DFT results

We ran rev-vdW-DF2//r2SCAN+rVV10 on a neutral Zn atom on Ga's site in clean GaAs(001)-c(4×4)β, strained by −3.0% in its plane (A = 1.20 nm² per surface cell) (remark: r2SCAN+rVV10 missed its lab check) and found that its segregation energy from the ninth atomic layer to the third atomic layer (negative if favourable) is 0.08 eV, its segregation energy from the ninth atomic layer to the fifth atomic layer (negative if favourable) is 0.00 eV and its segregation energy from the ninth atomic layer to the seventh atomic layer (negative if favourable) is -0.02 eV.